DFT (LDA) predicts that a Zn-on-In substitution (Zn(In)) (next to 2 As and 2 P) in In3Ga3PAs5 [#6] (1 out of 6) has a calculated energy separation between the highest filled and lowest empty states of 0.000 eV. r²SCAN+rVV10 gives a neutral P vacancy (V(P)) (site 4 of 7) in Al6BP7 [#160] (56 atoms/cell) a calculated energy separation between the highest filled and lowest empty states of 0.000 eV. DD-PBE0 predicts that a N-on-O substitution (N(O)) (next to 1 Nb) in ZrNbO4F [#17] (1 out of 16) has a calculated energy separation between the highest filled and lowest empty states of 2.827 eV, a total magnetic moment per cell of 1 Bohr magnetons and a maximum spin magnetic moment on a single atom of 0.662 Bohr magnetons. DFT (LDA) predicts that a neutral Ga-on-As antisite (Ga(As)) (site 2 of 2) in Ga5As4Sb [#119] (30 atoms/cell) has a calculated energy separation between the highest filled and lowest empty states of 0.000 eV. DFT-HSE06 predicts that a Zn-on-Al substitution (Zn(Al)) (next to 4 As) in Al3As2Sb [#31] (Zn doping level: 8.33%) has a calculated energy separation between the highest filled and lowest empty states of 0.000 eV. DFT-PBEsol gives a Ca-on-Ba substitution (Ca(Ba)) in BaSi2 (barium silicide) [#212] (1 out of 16) a calculated energy separation between the highest filled and lowest empty states of 0.000 eV. DFT-HSE06 gives MoNi3 intermetallic [#223] a calculated energy separation between the highest filled and lowest empty states of 0.056 eV. BLYP+D3 predicts that a neutral Sb self-interstitial (Sb(i)) in Sb4Se3 [#166] (28 atoms/cell) has a calculated energy separation between the highest filled and lowest empty states of 0.000 eV. DFT (LDA) gives a neutral Se vacancy in Pb4S3Se [Cmmm] (32-atom cell) a calculated energy separation between the highest filled and lowest empty states of 0.000 eV. HSEsol gives Se substituting for Ge in hexagonal GeSb4Te7 [P-3m1] (1 in 4) (remark: doubtful: the moment doesn't fit the electron count, so bands are partly filled on this k-mesh) a calculated energy separation between the highest filled and lowest empty states of 0.000 eV, a total magnetic moment per cell of 1 Bohr magnetons and a maximum spin magnetic moment on a single atom of 0.283 Bohr magnetons. DFT-HSE06 gives a neutral H interstitial in H3CuZnO3Cl [P21/m] (36-atom cell) a calculated energy separation between the highest filled and lowest empty states of 1.242 eV, a total magnetic moment per cell of 3 Bohr magnetons and a maximum spin magnetic moment on a single atom of 0.768 Bohr magnetons. DFT-HSE06 gives a Mn-on-Pd substitution (Mn(Pd)) (10-fold site) in a sheet of Pd5SnSe2 (palladium tin selenide) (1 out of 20) (remark: doubtful: the moment doesn't fit the electron count, so bands are partly filled on this k-mesh) a calculated energy separation between the highest filled and lowest empty states of 0.000 eV, a total magnetic moment per cell of 2.5 Bohr magnetons and a maximum spin magnetic moment on a single atom of 4.252 Bohr magnetons. r²SCAN+D3(BJ) gives neutral O at an interstitial site (O(i)) in NaSrRhF6 (sodium strontium rhodium fluoride) [#149] (27 atoms/cell) a calculated energy separation between the highest filled and lowest empty states of 0.127 eV. DD-PBE0 gives NaAgF4 (sodium silver fluoride) [#140] a calculated energy separation between the highest filled and lowest empty states of 5.172 eV. DFT-PBEsol predicts that a S-on-Br substitution (S(Br)) in rock salt RbBr (1 out of 16) (remark: doubtful: the run may have ended in a false, metastable or unconverged electronic or spin state) has a calculated energy separation between the highest filled and lowest empty states of 0.000 eV. DFT-HSE06 gives a Cu-on-Ca substitution (Cu(Ca)) in CaTeO4 [#60] (1 out of 8) a calculated energy separation between the highest filled and lowest empty states of 3.352 eV, a total magnetic moment per cell of 1 Bohr magnetons and a maximum spin magnetic moment on a single atom of 0.798 Bohr magnetons.